We ran HSE on a C-site vacancy close to the SiO2/4H-SiC interface, model 3 with SiO2 on both polar faces (0.7 Å into the 4H-SiC from interface 2, the C face, (000-1), of 4H-SiC against SiO2, at a site bonded to 4 Si) (remark: one site in one model; a metastable level; this method missed its lab check) and found that its (-1/-2) charge transition level above the VBM of 4H-SiC is 3.03 eV, its E_CBM − ε(-1/-2) in 4H-SiC is 0.11 eV, its (-1/-2) charge transition level above the VBM of amorphous SiO2 is 5.67 eV and its EC − Et (-1/-2, a-SiO2) is 1.80 eV.